First-principles data

crystal	space group	system	functional	remark	result
HfO2	-	lattice O atom given an initial recoil energy, monoclinic baddeleyite structure, axes a < b < c, β = 99°, bonded to 4 Hf, 192-atom cell at 0 K, kicked about 3° off the line of one of its bonds, towards that neighbour, 3° from pointing at a bonded neighbour, 53° from the c axis, on a line that passes 0.1 Å from the Hf atom 2.1 Å ahead	r²SCAN molecular dynamics	-	highest kinetic energy reached by any atom except the primary knock-on atom after a recoil of 11.9 eV 2.3 eV; highest kinetic energy reached by any atom except the primary knock-on atom after a recoil of 17.2 eV 3.7 eV; highest kinetic energy reached by any atom except the primary knock-on atom after a recoil of 20.6 eV 4.6 eV; highest kinetic energy reached by any atom except the primary knock-on atom after a recoil of 24.8 eV 5.8 eV; highest kinetic energy reached by any atom except the primary knock-on atom after a recoil of 29.7 eV 7.1 eV
rutile GeO2	No. 136	F–N complex (F_O–N_O), charge 0, atom: N with 3 Ge at 1.81 to 1.85 Å, part of the defect	r²SCAN ΔSCF	such values missed their lab check	N 1s core-level binding energy shift relative to substitutional N on the O site in charge state -1 0.78 eV; N 1s initial-state CLS vs. N_O (q = -1) 0.77 eV; final-state screening term in ΔE_B(N 1s) relative to N_O(q = -1) 0.01 eV
amorphous Al2O3 MIM capacitor with W(110) electrodes	-	O atom (bonded to 1 Al at 1.82 Å and 3 W at 2.19 to 2.28 Å; 1.5 Å outside the electrode's outer plane) in a stack	PBEsol ΔSCF on r²SCAN geometries	atoms' shifts narrowly missed their lab check; one small model of the interface; the stack has a lower, rebuilt form; the shift's zero is unsure by a few tenths of an eV	oxygen 1s binding energy minus its average over the amorphous Al2O3 region 3 to 5.5 Å away from the metal -0.40 eV; initial-state O 1s binding-energy shift, referenced to the average in the a-Al2O3 at 3–5.5 Å from the metal 1.08 eV; final-state (relaxation) component of the O 1s chemical shift referenced to the mean peak position in amorphous Al2O3 at 3 to 5.5 Å from the metal -1.48 eV
freestanding monolayer 2H-MoSe2 with O2 at the Se site	-	-	r²SCAN+rVV10+SOC	such values missed their lab check	trap level E_t − E_v (0/+) -0.35 eV; donor ionization energy (0/+) 1.81 eV; vacuum-referenced (+1/0) charge transition level -5.83 eV; acceptor ionization energy (-/0) 1.68 eV; trap depth E_c − E_t (-/0) -0.22 eV; vacuum-referenced (0/-1) charge transition level -3.80 eV